At the r2SCAN+U level, MgTi5O10 (P21, No. 4) shows a volumetric mass density of 3.79 g/cm^3 and an E_hull (compound itself excluded from the hull) of -3 meV atom⁻¹.